Computed values

PBE0-D3(BJ)//ωB97X-D3(BJ) gives gaseous ZnEtPh (name: ethyl(phenyl)zinc) (remark: not checked against measurements) a vertical ionization energy of 8.58 eV and an adiabatic ionization energy of 8.17 eV. ωB97M-V//ωB97X-D3(BJ) gives the gas-phase dissociation Ge(SiMe3)Cl3⁻ → Ge(SiMe3)Cl2 + Cl⁻ (remark: not checked against measurements) a ΔE of dissociation at 0 K of 1.52 eV. harmonic transition-state theory on RPBE//rev-vdW-DF2 gives the reaction MoOI4* → MoOI3* + I* on Si-terminated tetragonal MoSi2(112) a log10 of the reverse rate constant in s⁻¹ at 300 °C, per site at unit coverages of 0.0 and a log10 of the reactive sticking coefficient at 300 °C of 0.0. RPBE//rev-vdW-DF2 gives the reaction Ru(C6H6)* + O* → Ru(cyclo[CCHCHCHCHCH])* + OH* on Ru(10-15) an activation energy relative to the separately adsorbed reactants of 1.80 eV. r2SCAN+rVV10//rev-vdW-DF2 predicts that ligand dissociation (Ti(CH<sub>3</sub>C(CH<sub>2</sub>)CH<sub>3</sub>)(CH<sub>3</sub>)Cl<sub>2</sub>* → Ti(CH<sub>3</sub>)Cl<sub>2</sub>* + CH<sub>3</sub>C(CH<sub>2</sub>)CH<sub>3</sub>*) on the Al termination of γ-TiAl(110) (remark: the same calculation in rev-vdW-DF2 missed its lab check; no saddle, as the path falls straight to the products; the slab's lower magnetic state isn't used) has a maximum energy along the proposed reaction path, relative to the adsorbed reactant of 0.21 eV. ωB97M-V without VV10//ωB97X-D3(BJ) gives gaseous CrO3 (name: chromium trioxide) (remark: not checked against measurements) an average static electronic dipole polarizability of 5.81 Å3. rev-vdW-DF2//r2SCAN+rVV10 predicts that the reaction HCl(g) → Cl(surface) + 1/2 H2(g) on iridium (111) surface, bare before adsorption, with 1.3 × 10¹⁴ Cl atoms/cm² adsorbed (surface unit cell of 0.76 nm²) (remark: r2SCAN+rVV10 missed its lab check) has a mean ΔE<sub>rxn</sub> from zero up to this coverage of -0.92 eV. PBEsol gives wurtzite AlN with 8.33% Li and 8.33% Ta on the cation sublattice (no applied stress, one SQS realization with cell contents Al<sub>40</sub>Li<sub>4</sub>Ta<sub>4</sub>N<sub>48</sub>) a static relative permittivity ε<sub>r</sub> normal to c at constant strain of 9.57 and a clamped static relative permittivity along the c axis of 14.70.